r2SCAN gives BaIrO5 (space group P-1, No. 2) a shear modulus of 28.1 GPa, a modulus of elasticity of 73.4 GPa, a Poisson's ratio ν of 0.31, a D_calc of 7.02 g/cc, a bulk modulus −V(∂P/∂V) of 61.7 GPa and a Ranganathan–Ostoja-Starzewski anisotropy index of 0.85.
r2SCAN+rVV10 gives Ho7PtI12 (space group R-3, No. 148) a shear modulus of 16.5 GPa, a modulus of elasticity of 40.7 GPa, a Poisson's ratio ν of 0.23, a D_calc of 6.68 g/cc, a bulk modulus −V(∂P/∂V) of 25.4 GPa and a Ranganathan–Ostoja-Starzewski anisotropy index of 0.16. In the lab, it shows a density of 6.452 g/cm³ (single crystal, 293 K, X-ray density, single-crystal X-ray diffraction).